transition-state theory on r2SCAN+rVV10 predicts that the reaction O-H* + HfCp(OMe)3 → O-Hf(C5H5)(OMe)2* + MeOH (HfCp(OMe)3 = (cyclopentadienyl)trimethoxohafnium) on methylated amorphous SiO2 (a model of SiOCH), with 2.8 Si-CH3 and 1.4 OH per nm² (1.45 nm² cell, gas at 10 Pa) (remark: not checked against measurements; one patch of a glass that a learned potential made; the slab may have a lower form) has an Arrhenius activation energy for product desorption into the gas phase at 250 °C of 0.49 eV, a lg(A/s⁻¹), desorption of the gaseous product, T = 250 °C of 17.0 and a decadic logarithm of the rate constant for release of the gaseous product from the surface in s⁻¹ at 250 °C of 12.3. transition-state theory on r2SCAN+rVV10 predicts that the reaction Mo(C6H6)2 → Mo(C6H6)* + C6H6 on Si(100)-(2×1), with one H on each dimer atom (1.18 nm² cell, gas at 10 Pa) (remark: not checked against measurements; other bonds change too) has an Arrhenius activation energy for product desorption into the gas phase at 250 °C of 0.27 eV, a lg(A/s⁻¹), desorption of the gaseous product, T = 250 °C of 15.1 and a decadic logarithm of the rate constant for release of the gaseous product from the surface in s⁻¹ at 250 °C of 12.5. transition-state theory on r2SCAN+rVV10 predicts that the reaction N-H* + MoCl5 → N-MoCl4* + HCl at a full inhibitor layer of 2,2,6,6-tetramethyl-3,5-heptanedione (enol) (bound by Hthd + NH2* → C11H19O2* + NH3; 1.7 per nm²), less one molecule per cell, on amorphous Si$_{3}$N$_{4}$ with surface densities of 4.3 NH$_{2}$ and 4.3 NH per nm² (1.16 nm² cell, gas at 10 Pa) (remark: not checked against measurements; its edge-sharing tetrahedra may be unusually reactive; one patch of a glass that a learned potential made; the reference layer relaxed to a lower form; the slab has a lower form; with estimated vibrations) has an Arrhenius activation energy for product desorption into the gas phase at 400 °C of 0.92 eV, a lg(A/s⁻¹), desorption of the gaseous product, T = 400 °C of 16.0 and a decadic logarithm of the rate constant for release of the gaseous product from the surface in s⁻¹ at 400 °C of 9.1. transition-state theory on HSE06-D3(BJ)//r2SCAN+rVV10 predicts that the reaction OH* + Hacac → acac* + H2O (Hacac = acetylacetone (enol)) on OH-covered wurtzite CoO(0001) (5.7 bridging OH/nm²) as a model for the native oxide on Co (1.40 nm² cell, gas at 10 Pa) (remark: not checked against measurements) has an Arrhenius activation energy for product desorption into the gas phase at 250 °C of 0.85 eV and a decadic logarithm of the rate constant for release of the gaseous product from the surface in s⁻¹ at 250 °C of 7.9. transition-state theory on HSE06-D3(BJ)//r2SCAN+rVV10 gives the reaction O-H* + HfCl4 → O-HfCl3* + HCl at a full inhibitor layer of 3-hexyne (bound by hexyne + H* → C6H11*; 2.7 per nm²), less one molecule per cell, on amorphous TiO$_{2}$ with 4.1 OH/nm² (1.46 nm² cell, gas at 10 Pa) (remark: not checked against measurements; one patch of a glass that a learned potential made; the separated products may be too high; with estimated vibrations) an Arrhenius activation energy for product desorption into the gas phase at 250 °C of 0.46 eV and a decadic logarithm of the rate constant for release of the gaseous product from the surface in s⁻¹ at 250 °C of 11.3. transition-state theory on HSE06-D3(BJ)//r2SCAN+rVV10 predicts that the reaction OH* + Hacac → acac* + H2O (Hacac = acetylacetone (enol)) on amorphous Al$_{2}$O$_{3}$ with 7.2 OH/nm² (1.11 nm² cell, gas at 10 Pa) (remark: not checked against measurements; one patch of a glass that a learned potential made; other bonds change too; the slab has a lower form) has an Arrhenius activation energy for product desorption into the gas phase at 250 °C of 0.65 eV and a decadic logarithm of the rate constant for release of the gaseous product from the surface in s⁻¹ at 250 °C of 10.3. transition-state theory on r2SCAN+rVV10 gives the reaction C6H6N* + H2 → aniline + H* at a full inhibitor layer of aniline (bound by aniline → C6H6N* + ½ H2; 2.6 per nm²) on clean (110) facet of Mo (1.54 nm² cell, gas at 10 Pa) (remark: this method missed its lab check on layers' densities and losses) an Arrhenius activation energy for product desorption into the gas phase at 250 °C of 2.68 eV, a lg(A/s⁻¹), desorption of the gaseous product, T = 250 °C of 19.6 and a decadic logarithm of the rate constant for release of the gaseous product from the surface in s⁻¹ at 250 °C of -6.2. transition-state theory on optB88-vdW//r2SCAN+rVV10 predicts that the reaction O-H* + InMe3 → O-InMe2* + CH4 (InMe3 = trimethylindium) on amorphous HfO$_{2}$ with 6.7 OH/nm² (1.19 nm² cell, gas at 10 Pa) (remark: not checked against measurements; one patch of a glass that a learned potential made) has an Arrhenius activation energy for product desorption into the gas phase at 250 °C of 0.03 eV and a decadic logarithm of the rate constant for release of the gaseous product from the surface in s⁻¹ at 250 °C of 12.6. transition-state theory on ωB97M-V//r2SCAN+rVV10 gives the reaction N-H* + SiMe3(NMe2) → N-SiMe3* + HNMe2 (SiMe3(NMe2) = (dimethylamino)trimethylsilane) on AlN(0001) with 3/4 ML NH$_{2}$ and 1/4 ML NH$_{3}$ on the top-layer Al atoms (1.00 nm² cell, gas at 10 Pa) (remark: not checked against measurements; the polar slab has an unscreened field) an Arrhenius activation energy for product desorption into the gas phase at 250 °C of 0.38 eV and a decadic logarithm of the rate constant for release of the gaseous product from the surface in s⁻¹ at 250 °C of 12.0. transition-state theory on optB88-vdW//r2SCAN+rVV10 gives the reaction [C2H5O]* + MoO2Cl2 → Cl* + [C2H5O]MoO2Cl at a full inhibitor layer of ethanol (bound by EtOH → C2H5O* + ½ H2; 5.7 per nm²) on clean (0001) facet of Ru (1.57 nm² cell, gas at 10 Pa) (remark: not checked against measurements; with estimated vibrations) an Arrhenius activation energy for product desorption into the gas phase at 400 °C of 0.96 eV and a decadic logarithm of the rate constant for release of the gaseous product from the surface in s⁻¹ at 400 °C of 11.4. transition-state theory on rev-vdW-DF2//r2SCAN+rVV10 predicts that the reaction C5H7O2* + H2O → Hacac + OH* at a full inhibitor layer of acetylacetone (enol) (bound by Hacac + OH* → C5H7O2* + H2O; 2.8 per nm²) on Cu2O(100) with 5.6 bridging OH per nm² (a model of copper's native oxide) (1.43 nm² cell, gas at 10 Pa) (remark: r2SCAN+rVV10 missed its lab check on layers' densities and losses) has an Arrhenius activation energy for product desorption into the gas phase at 250 °C of 0.51 eV and a decadic logarithm of the rate constant for release of the gaseous product from the surface in s⁻¹ at 250 °C of 12.3. transition-state theory on rev-vdW-DF2//r2SCAN+rVV10 predicts that the reaction C2H3O2* → CH3* + CO2 at a full inhibitor layer of acetic acid (bound by AcOH → C2H3O2* + ½ H2; 5.6 per nm²) on bare TiN(100) (1.78 nm² cell) (remark: r2SCAN+rVV10 missed its lab check on layers' densities and losses; with estimated vibrations) has an Arrhenius activation energy for product desorption into the gas phase at 250 °C of 0.46 eV and a decadic logarithm of the rate constant for release of the gaseous product from the surface in s⁻¹ at 250 °C of 11.7.